First-principles data

## Pt(111) with adsorbed C2H5
rev-vdW-DF2 results
d_min(C–Pt), adsorbate C to surface Pt: 2.09 Å
length of the longest C-H bond within the adsorbed species: 1.11 Å
C-C bond length of the adsorbed species: 1.51 Å

## hexagonal gallium monophosphide in No. 186, (10-10) Holt-type IDB, after a lateral shift from the ideal structure
r2SCAN meta-GGA results
remark: not checked against measurements
fault energy per unit area: 547 mJ/m²

## diffusion of the Ni self-interstitial along the (011) twin boundary in MnP-type NiSi
r2SCAN meta-GGA results
remark: not checked against measurements
migration energy barrier in the [100] direction: 1.31 eV
migration energy barrier in the [01-1] direction: 1.29 eV

## wurtzite GaN with Zn on 16.7% of the cation sites and Si on 16.7% of the cation sites, (0001) film at -2% biaxial strain, one quasi-random Ga32Zn8Si8N48 cell
r2SCAN meta-GGA results
remark: not checked against measurements
static dielectric constant perpendicular to c at fixed strain: 9.42
εzz (static, z ∥ c) at constant strain: 10.79

## H⁻ production by DEA to gas-phase ZnH(NH2) with Zn(NH2) as the neutral fragment
ωB97M-V//ωB97X-D3(BJ) results
remark: not checked against measurements
thermochemical threshold at 0 K: 2.76 eV

## hydroxylated anatase TiO2(001), with 4.7 terminal OH per nm², N atom (in C6H19N2Si, which has no bond to the surface; bonded to 2 C and Si) of reacted SiMe2(NMe2)2 (turned into C6H19N2Si (with H from the slab, with no bond to the surface)), coverage 0.78 per nm²
PBEsol ΔSCF on r2SCAN+rVV10 geometries results
remark: not checked against measurements; the real surface's full reconstruction is left out; other products may be lower
N 1s core-level shift with respect to N bound to 2 C and Si in gaseous bis(dimethylamino)dimethylsilane: 0.93 eV

## amorphous SiO2 with 4.1 OH/nm², reaction O-SiH2(NHtBu)* + H2O → O-SiH2(OH)* + tBuNH2 (co-reactant's ligand exchange; following O-H* + SiH2(NHtBu)2 → O-SiH2(NHtBu)* + tBuNH2; the grafted Si is bonded to one O of the surface), in-plane supercell area 1.45 nm²
transition-state theory on HSE06-D3(BJ)//r2SCAN+rVV10 results
remark: r2SCAN+rVV10 missed its lab check on barriers; a higher saddle may lie on the way; one patch of a glass that a learned potential made
decadic logarithm of the rate per available site in 1/s, from the gas phase over the barrier, at 1 Torr and 100 °C: 4.7
decadic logarithm of the rate per available site in 1/s, from the gas phase over the barrier, at 1 Torr and 200 °C: 4.3
decadic logarithm of the rate per available site in 1/s, from the gas phase over the barrier, at 1 Torr and 300 °C: 4.1
decadic logarithm of the rate per available site in 1/s, from the gas phase over the barrier, at 1 Torr and 400 °C: 3.9
log k (base 10, s⁻¹) referenced to the adsorbed state, T = 100 °C: 9.9
log k (base 10, s⁻¹) referenced to the adsorbed state, T = 200 °C: 10.5

## gas-phase reaction HfCl4 + cyclo[OSiH2OSiH2OSiH2] → Hf(OSiH2OSiH2OSiH2Cl)Cl3, second reactant: a molecular model of a siloxane ring of three Si; surface modeled: silica
transition-state theory with Eckart tunneling on ωB97M-V//ωB97X-D3(BJ) results
remark: not checked against measurements
log10 of the reaction efficiency k/k_coll at 100 °C in the high-pressure limit: -10.8
log10 of the reaction efficiency k/k_coll at 200 °C in the high-pressure limit: -9.6
log10 of the reaction efficiency k/k_coll at 300 °C in the high-pressure limit: -8.7
log10 of the reaction efficiency k/k_coll at 400 °C in the high-pressure limit: -8.1

## OH-terminated 4H-SiC(0001) (one OH per surface Si atom), reaction O-H* + Ru(EtCp)2 → O-Ru(EtCp)* + EtCpH (Ru(EtCp)2 = bis(ethylcyclopentadienyl)ruthenium), in-plane cell area 0.98 nm²
optB88-vdW//r2SCAN+rVV10 results
remark: not checked against measurements; on the hexagonally stacked one of this polytype's two terraces; the gaseous product is hardly bound there
reaction energy before product desorption, relative to the separated reactants: 1.53 eV

## beta-gallium sesquioxide in No. 12, Er on the Ga site, 1 × 10²⁰ charge-neutral defects per cm³ on octahedral gallium sites
PBEsol (partly with r2SCAN force constants) + T-matrix and Boltzmann transport results
remark: the same calculation in r2SCAN missed its lab check; the longest shear waves are probably too slow
average rate of phonon scattering by defects at 1 THz: 0.84 ns⁻¹

## HfO2(-111) (monoclinic, hydroxylated, 2.3 terminal OH nm⁻² + 2.3 bridging OH nm⁻²), surface Hf atom (bonded to 6 O, and to O of the adsorbate; 1.6 Å below the adsorbate-free surface's top heavy atom; one of 2 alike) beside the adsorbed product of the step O-H* + Ti(OiPr)4 → O-Ti(OiPr)3* + iPrOH, surface coverage 0.76 nm⁻²
r2SCAN+rVV10 results
remark: the product may have lower forms
min. Hf-O bond distance: 2.03 Å
Hf-O bond length (max): 2.22 Å
bond length between surface Hf and adsorbate O: 2.17 Å

## dissociation of adsorbed OOH into adsorbed OH and O on W(110)
r2SCAN+rVV10//rev-vdW-DF2 results
remark: the same calculation in rev-vdW-DF2 missed its lab check; the saddle is mainly another motion than the bond's breaking
ETS − EIS, with the adsorbed reactant as initial state: 0.00 eV

## orthorhombic disilicon dinitride oxide in No. 36, complex formed by an O vacancy defect and an O vacancy defect, charge +1, spin 1/2, about Cs symmetry, nucleus: Si with 1 O at 1.63 Å and 3 N at 1.72 to 1.75 Å, 2.99 Å from the atom with the most spin, mean of 2 alike
PBEsol on HSE06 geometries results
remark: this charge is never the stable one
atomic spin population (Voronoi partitioning): 0.005 electrons

## amorphous Al2O3 with 7.2 OH/nm², full inhibitor layer of (dimethylamino)dimethyl(octyl)silane (bound by SiMe2(nOct)(NMe2) + H* → SiC10H23* + C2H7N), in-plane cell area 1.11 nm², areal density of 2.7 molecules/nm²
rev-vdW-DF2//r2SCAN+rVV10 results
remark: r2SCAN+rVV10 missed its lab check on layers' densities and losses; one patch of a glass that a learned potential made; the slab has a lower form
mean per-molecule reaction energy (ΔE): -1.24 eV
reaction energy of putting back the most weakly held molecule: -1.14 eV

## otherwise H-covered Si(110), reaction SnH3* → SnH* + H2(g) (elimination from an adsorbed fragment; the group's H leaves with one of its own H atoms) at two bonded surface atoms (Si-SnH3 and Si-H), 1.25 nm² cell
ωB97M-V//r2SCAN+rVV10 with a CCSD(T) cluster correction results
remark: not checked against measurements; the surface rearranged as it relaxed
net reaction energy to the desorbed, separated products: 0.58 eV
surface reaction energy excluding product desorption: 0.48 eV
product desorption energy: 0.11 eV

## a Ge dangling bond (backed by three Ge) near the interface of nitrided GeO2 on Ge(001), 0.9 Å into the Ge from interface 1
HSE06 hybrid DFT results
remark: one site in one model; this method failed its lab check on Si and SiC
defect level (0/-1) above EV of germanium: 0.01 eV
(0/-1) charge transition level below the CBM of Ge: 0.66 eV
Fermi level above the amorphous GeO2 VBM at which charge states 0 and -1 have equal formation energy: 3.51 eV
thermodynamic transition level (0/-1), energy below the conduction band minimum of amorphous GeO2: 1.68 eV

## CC(O)CC(C)O* dissociation into CC(C)O* and CCO* on Mo(321)
harmonic transition-state theory on optB88-vdW//rev-vdW-DF2 results
remark: the same calculation in rev-vdW-DF2 missed its lab check on barriers
log10 k_fwd (s⁻¹) at 200 °C: 0.7
log10 k_fwd (s⁻¹) at 300 °C: 2.9
log10 k_fwd (s⁻¹) at 400 °C: 4.5
log10 of the reverse rate coefficient in s⁻¹ per surface site at 300 °C, for unit coverages of the reacting species: 0.7

## triclinic ordered Hf0.5Zr0.5O2 in No. 2, C on the Zr site, alloy with ordered site occupancies
G0W0@r2SCAN + r2SCAN relaxation energies results
remark: a charge may not be stable; the host's gap may be too narrow; not converged with the cell's size; not checked against measurements
ε(1−/2−) − Ev: 4.75 eV

## gaseous RhI(CO)2, name: dicarbonyliodorhodium
binary-encounter-Bethe (BEB) theory on Hartree-Fock orbitals with an ωB97M-V threshold results
remark: not checked against measurements; Hartree-Fock's electronic state may differ from DFT's
maximum total ionisation cross section by electron impact: 14.8 Å²
electron energy at the peak of the ionisation cross section: 75 eV

## H transfer to the surface, BH2OC(CH3)(CHC(CH3)(O))* → BHOC(CH3)(CHC(CH3)(O))* + H*, on Rh(211)
harmonic transition-state theory on optB88-vdW//rev-vdW-DF2 results
remark: the same calculation in rev-vdW-DF2 missed its lab check on barriers; a bond is so stretched that an adsorbate may be little more than its pieces
log10 of the reverse rate coefficient in s⁻¹ per surface site at 300 °C, for unit coverages of the reacting species: 8.3

## a free-standing (001) film of 6 cation layers cut from polar orthorhombic (Pca21) ZrO2, polar axis c, at -1.5% biaxial strain, with 1 × (OH⁻ added on the positive face and H⁺ added on the negative face) per 26 Å² cell
r2SCAN+rVV10 results
remark: not checked against measurements
average cation Bader charge in cation layer 1 (counted from the positive polar surface): 2.64 e
average cation Bader charge in cation layer 2 (counted from the positive polar surface): 2.68 e
average cation Bader charge in cation layer 3 (counted from the positive polar surface): 2.68 e
average cation Bader charge in cation layer 4 (counted from the positive polar surface): 2.68 e
average cation Bader charge in cation layer 5 (counted from the positive polar surface): 2.68 e
average cation Bader charge in cation layer 6 (counted from the positive polar surface): 2.63 e

## dipolar dissociation (DD) channel e⁻ + RhHF2 → H⁻ + [RhF2]⁺ + e⁻ (gas phase)
ωB97M-V//ωB97X-D3(BJ) results
remark: not checked against measurements
thermochemical threshold at 0 K: 12.01 eV

## gaseous dmamp, name: 1-dimethylamino-2-methyl-2-propoxyl radical
r2SCAN-D4//ωB97X-D3(BJ) results
remark: this method's mean absolute error is over its lab check's limit
adiabatic electron affinity (AEA): 1.68 eV

## amorphous Si3N4 film surface with NH2 and NH site densities of 4.3 and 4.3 nm⁻², respectively, reaction N-H* + Ru(tmm)(CO)3 → N-Ru(CO)3(tmm·H)* (Ru(tmm)(CO)3 = tricarbonyl(trimethylenemethane)ruthenium) at a full inhibitor layer of 2,2,6,6-tetramethyl-3,5-heptanedione (enol) (bound by Hthd + NH2* → C11H19O2* + NH3; 1.7 per nm²), less one molecule per cell,, in-plane cell area 1.16 nm²
rev-vdW-DF2//r2SCAN+rVV10 results
remark: not checked against measurements; its edge-sharing tetrahedra may be unusually reactive; one patch of a glass that a learned potential made; the reference layer relaxed to a lower form; the slab has a lower form
reaction energy before product desorption, relative to the separated reactants: 0.05 eV

## reaction Ru(Cp)* + H* → Ru* + CpH* on Ru(10-15)
harmonic transition-state theory on RPBE//rev-vdW-DF2 results
remark: the saddle is only one stage's, and another may be higher; the barrier may be far too high, as the path may not begin at the reactant's lowest pose; DFT didn't follow the whole path
log10 of the forward rate constant in site⁻¹ s⁻¹ at 200 °C and unit coverages: -3.8
log10 of the forward rate constant in site⁻¹ s⁻¹ at 300 °C and unit coverages: -0.9
log10 of the forward rate constant in site⁻¹ s⁻¹ at 400 °C and unit coverages: 1.2
log10 of the reverse rate coefficient in s⁻¹ per surface site at 300 °C, for unit coverages of the reacting species: 5.9

## gaseous HfOF2, name: difluorooxohafnium
ωB97X-D3(BJ) results
Hf-O internuclear distance: 1.754 Å
hafnium–fluorine distance (centre to ligand): 1.941 Å
F-Hf-F bond angle: 120 °
F-Hf-O bond angle: 113 °

## amorphous InGaZnO4 cooled from the melt at 270 K/ps, Ga atom (bonded to 4 O; 2.84 Å from the defect) at an O vacancy holding two H (charge 0; as two H on metals; the missing O was bonded to 2 In and 1 Ga; nearest metals Ga at 1.8 Å, In at 2.3 Å, Zn at 2.8 Å, In at 2.9 Å and Zn at 3.5 Å)
HSE06 on r2SCAN geometries results
remark: such values missed their lab check; a learned potential made the glass; includes a lasting rearrangement of the glass
⁷¹Ga quadrupole coupling constant (C_Q): 17.7 MHz

## bare Ru(0001) versus hydroxylated monoclinic ZrO2(-111), with 4.5 bridging OH per nm², initial uptake of tricarbonyl(trimethylenemethane)ruthenium after the inhibitor acetylacetone (enol) (100 Pa; a full layer wherever it stays), precursor at 10 Pa
transition-state theory on optB88-vdW//r2SCAN+rVV10 (no better than guessing on published processes) results
remark: r2SCAN+rVV10 missed its lab check on sticking probabilities; first steps on ideal surfaces, not a film's selectivity; this approach missed its lab check on selectivity; uptake on Ru(0001) is rough; uptake on ZrO2 may be too low
log10 of the uptake rate ratio of Ru(0001) to ZrO2 at 150 °C: 29.7
log10 of the uptake rate ratio of Ru(0001) to ZrO2 at 250 °C: 23.9
log10 of the uptake rate ratio of Ru(0001) to ZrO2 at 350 °C: 20.1

## reaction [Ni(H2O)6]²⁺ + H2PO2⁻ ⇌ [Ni(H2PO2)(H2O)5]⁺ + H2O in aqueous solution, ligand, in any protonation state: hypophosphite
PBE0-D3(BJ)/SMD//B3LYP-D4 with 12 explicit outer waters results
remark: the same calculation in ωB97M-V/SMD missed its lab check; the method's mean absolute error on like measurements is 2.2 log units
log10 of the association constant at 25 °C: 3.2

## tetragonal lead(II) titanate in No. 99, As on the Ti site
r2SCAN meta-GGA results
Bader charge of the As atom in charge state +1: 2.81 e
Bader charge of the As atom in charge state -1: 1.81 e

## an O vacancy with added NH near the interface of amorphous HfO2 on amorphous In2O3, 0.6 Å into the amorphous In2O3 from interface 1
HSE06 hybrid DFT results
remark: one site in one model; a metastable level; the glass itself may hold the carrier; the passivant doesn't stay bonded at the defect; includes a wider rearrangement of the stack; this method missed its lab check
Fermi level above the amorphous In2O3 VBM at which charge states +4 and +3 have equal formation energy: 1.87 eV
Fermi level above the amorphous In2O3 VBM at which charge states +3 and +2 have equal formation energy: 1.14 eV

## amorphous In-Ga-Zn oxide (In:Ga:Zn = 3:1:1), In atom (neighbours O at 2.12, 2.13, 2.19, 2.22 and 2.26 Å; nearest metal Ga at 2.98 Å; 2.14 Å from the defect) at an O vacancy (charge +1; the missing O was bonded to 3 In; nearest metals In at 2.1 Å, In at 2.1 Å, In at 2.1 Å, Ga at 3.5 Å and In at 3.8 Å)
LAK on r2SCAN geometries results
remark: a learned potential made the glass; this form is never the stable one in HSE06
site-projected s spin magnetisation (PAW sphere): 0.025 electrons
p-electron spin moment of the atom within its PAW sphere: 0.024 electrons
l = 2 spin population in the atom's PAW augmentation sphere: 0.006 electrons